Computed values

Q: What does PBE give for AgTaO3 (P4/mbm) (on the lattice of NaTaO3)?
A: The ⟨dNN⟩ is 2.105 angstrom and the average distance from the Ag site to its 12 nearest neighbors is 2.798 angstrom.

Task: estimate the CHGNet 0.3.0 (machine-learned potential) result for Li2NbBiSe6 (R-3).
Answer: atomic volume 26.7 A^3/atom

Q: What does LDA give for CoNiB2 (Amm2) (+3% biaxial strain in the (001) plane, other dimensions held)?
A: The calculated Eg is 0.00 eV.

Task: estimate the EAM (force field) result for Co3Ag2Cu (P3m1) (+0.8% biaxial strain in the (0001) plane).
Answer: strain energy per atom 1.267 meV/atom and avg. in-plane stress (+ = tension) 1.854 GPa

Task: estimate the rev-vdW-DF2 result for Na4Tl2CSe (R-3m).
Answer: calculated Eg 0.00 eV

Q: What does PBEsol give for a sheet of WMoS4?
A: The CBM depth below vacuum is 5.63 eV.

Q: What does PBE+D3(BJ) give for W2Mo2Se7Te (Pm) (+1% biaxial strain in the (001) plane)?
A: The strain energy per atom is 2.562 meV/atom and the avg. in-plane stress (+ = tension) is 2.073 GPa.

Task: estimate the SevenNet-l3i5 (machine-learned potential) result for InAlCdO4 (R3m).
Answer: formation energy per atom -1.88 eV atom⁻¹